DFT results

SnMgAg2S4 (space group No. 82), tin vacancy (V_Sn)
functional: r2SCAN with HSE06 band edges
number of unpaired electrons (q = +2): 0.00
number of unpaired electrons (q = 0): 0.00
number of unpaired electrons (q = -1): 1
number of unpaired electrons (q = -2): 0.00

Cu2MgSiSe3S (space group Cm), Zn on Cu's site
functional: r2SCAN with HSE06 band edges
remark: further charges may be stable
number of unpaired electrons (q = +1): 0.00
number of unpaired electrons (q = 0): 1

Ca4LaO(BO3)3 (space group Cm), Si on B's site, site 4b at 0.31 0.2 0.76
functional: r2SCAN with HSE06 band edges
number of unpaired electrons (q = +1): 0.00
number of unpaired electrons (q = 0): 1
number of unpaired electrons (q = -1): 0.00

2H-MoS2 (space group No. 194), zinc interstitial defect (Zn_i)
functional: r2SCAN+rVV10 with HSE06 band edges
remark: further charges may be stable
number of unpaired electrons (q = +2): 0.00
number of unpaired electrons (q = +1): 1
number of unpaired electrons (q = 0): 0.00

Ca2GeO4 (space group Pnma), Sb on Ge's site
functional: r2SCAN with HSE06 band edges
number of unpaired electrons (q = +1): 0.00
number of unpaired electrons (q = 0): 1
number of unpaired electrons (q = -1): 0.00

tetragonal double perovskite GaSr2SbO6, silicon on the antimony site (Si_Sb)
functional: r2SCAN with HSE06 band edges
remark: further charges may be stable
number of unpaired electrons (q = 0): 1
number of unpaired electrons (q = -1): 0.00

cubic In2O3, lead on the indium site (Pb_In), 24d: 0.28, 0, 0.25
functional: r2SCAN with HSE06 band edges
remark: further charges may be stable
number of unpaired electrons (q = +1): 0.00
number of unpaired electrons (q = 0): 1

perovskite InBiO3 (space group No. 33), oxygen interstitial (O_i)
functional: r2SCAN with HSE06 band edges
number of unpaired electrons (q = +4): 0.00
number of unpaired electrons (q = +2): 0.00
number of unpaired electrons (q = +1): 1
number of unpaired electrons (q = 0): 0.00
number of unpaired electrons (q = -2): 0.00

half-Heusler BiNiSc, oxygen on the bismuth site (O_Bi)
functional: r2SCAN with HSE06 band edges
remark: further charges may be stable
number of unpaired electrons (q = -2): 1
number of unpaired electrons (q = -3): 0.00

MgAg2SiTe4 (space group No. 121), magnesium vacancy (V_Mg)
functional: r2SCAN+rVV10 with HSE06 band edges
remark: further charges may be stable
number of unpaired electrons (q = 0): 0.00
number of unpaired electrons (q = -1): 1
number of unpaired electrons (q = -2): 0.00

BaTe (space group No. 194), barium vacancy (V_Ba)
functional: r2SCAN+rVV10 with HSE06 band edges
number of unpaired electrons (q = +1): 1
number of unpaired electrons (q = -1): 1
number of unpaired electrons (q = -2): 0.00

TiCuPSe5 (space group No. 2), bromine on the selenium site (Br_Se), on the 2i (0.06, 0.23, 0.53) site
functional: r2SCAN+rVV10 with HSE06 band edges
number of unpaired electrons (q = +1): 0.00
number of unpaired electrons (q = 0): 1

double perovskite WCa3O6, lanthanum on the calcium site (La_Ca), 4e site (0.23, 0.06, 0.74)
functional: r2SCAN with HSE06 band edges
remark: further charges may be stable
number of unpaired electrons (q = +1): 0.00
number of unpaired electrons (q = 0): 1

ordered Mg0.75Zn0.25Te (space group No. 215), tellurium on the zinc site (Te_Zn)
functional: r2SCAN+rVV10 with HSE06 band edges
number of unpaired electrons (q = +2): 0.00
number of unpaired electrons (q = +1): 1
number of unpaired electrons (q = 0): 0.00
number of unpaired electrons (q = -1): 1
number of unpaired electrons (q = -2): 0.00

In2Si2O7 (space group No. 12), tin on the indium site (Sn_In)
functional: r2SCAN with HSE06 band edges
remark: further charges may be stable
number of unpaired electrons (q = +1): 0.00
number of unpaired electrons (q = 0): 1

SnAg2TeS2 (space group No. 44), silver on the tin site (Ag_Sn)
functional: r2SCAN+rVV10 with HSE06 band edges
remark: further charges may be stable
number of unpaired electrons (q = 0): 3
number of unpaired electrons (q = -1): 2
number of unpaired electrons (q = -2): 1

MoNb2O8 (space group No. 1), titanium on the niobium site (Ti_Nb), site 1a: 0 0 0
functional: r2SCAN with HSE06 band edges
number of unpaired electrons (q = +2): 1
number of unpaired electrons (q = +1): 0.00
number of unpaired electrons (q = -1): 0.00

Y2BaO4 (space group No. 62), lanthanum on the barium site (La_Ba)
functional: r2SCAN with HSE06 band edges
remark: further charges may be stable
number of unpaired electrons (q = +1): 0.00
number of unpaired electrons (q = 0): 1

Hf3O3N2 (space group Cmcm), Hf vacancy, site 4c at 0 0.19 0.25
functional: r2SCAN with HSE06 band edges
number of unpaired electrons (q = +2): 0.00
number of unpaired electrons (q = +1): 1
number of unpaired electrons (q = 0): 0.00
number of unpaired electrons (q = -4): 0.00

MgMo3S4 (space group P-1), Mo vacancy, site 2i at 0.46 0.1 0.77
functional: r2SCAN with HSE06 band edges
remark: further charges may be stable
number of unpaired electrons (q = 0): 0.00
number of unpaired electrons (q = -1): 1
number of unpaired electrons (q = -3): 1

CoSrKH6 (space group No. 216), strontium on the potassium site (Sr_K)
functional: r2SCAN with HSE06 band edges
remark: further charges may be stable
number of unpaired electrons (q = +1): 0.00
number of unpaired electrons (q = 0): 1

BaNaP3O9 (space group No. 19), sodium interstitial (Na_i)
functional: r2SCAN with HSE06 band edges
remark: further charges may be stable
number of unpaired electrons (q = +1): 0.00
number of unpaired electrons (q = 0): 1

A-type Y2O3 (space group P-3m1), Mg on Y's site
functional: r2SCAN with HSE06 band edges
remark: further charges may be stable
number of unpaired electrons (q = +1): 0.00
number of unpaired electrons (q = 0): 1
number of unpaired electrons (q = -1): 0.00

ordered Ga0.25Al0.75As (space group No. 215), arsenic on the aluminum site (As_Al)
functional: r2SCAN with HSE06 band edges
number of unpaired electrons (q = +2): 0.00
number of unpaired electrons (q = +1): 1
number of unpaired electrons (q = 0): 0.00